Computed values

| formula | symmetry | case | functional | remark | result |
|---|---|---|---|---|---|
| 3C-SiC | F-43m | Al on C's site | HSE | not checked against measurements | ZPL (h⁺ capture at q = -1) 1.79 eV; Franck–Condon shift for hole capture at charge -1 0.35 eV; ⟨ħω⟩ (h⁺ capture, initial q = -1) 80 meV; lower limit on the Huang–Rhys factor for hole capture by a center of charge -1 4.4; ΔEb (classical, nonradiative hole capture, q = -1) 1.45 eV; Eem (radiative h⁺ capture, initial charge -1) 1.43 eV |
| ferroelectric orthorhombic hafnium oxide | - | Taᵢ defect | HSE | a lower state may be missing; this method missed its lab check on levels | ZPL (h⁺ capture at q = +3) 3.14 eV; Franck–Condon shift for hole capture at charge +3 1.49 eV; ⟨ħω⟩ (h⁺ capture, initial q = +3) 53 meV; ΔEb (classical, nonradiative hole capture, q = +3) 0.45 eV; Eem (radiative h⁺ capture, initial charge +3) 1.65 eV; spectral width of the emission at T = 300 K (h⁺ capture, initial q = +3) 0.75 eV |
| hexagonal boron nitride | - | Ptᵢ defect | DD-RSH-CAM | a lower state may be missing; this method missed its lab check on levels | E_ZPL (electron capture, initial charge +1) 4.63 eV; reorganization energy for electron capture by the q = +1 defect 0.55 eV; average phonon energy for electron capture in charge state +1 102 meV; S (Huang–Rhys, lower bound) for e⁻ capture at q = +1 5.4; classical NMP barrier (e⁻ capture, initial charge state +1) 7.64 eV; luminescence band maximum for radiative capture of an electron by the defect with charge +1 4.08 eV |